First-principles data

Compound  Case  Functional  Remark  r_min(Au-Au) within the cluster [Å]  Shortest distance to a surface H atom [Å]  Total Bader charge of the cluster [e]  Hirshfeld-partitioned net spin moment on the supported cluster [Bohr magnetons]  E_adh, frozen free-cluster reference (positive = bound) [eV]
3-atom gold cluster adsorbed on θ-TaN(0001) whose next N sites are all filled by NH  lowest flat-lying form  GGA-PBEsol  an idealized termination  2.53  2.25  -0.65  0.0  2.28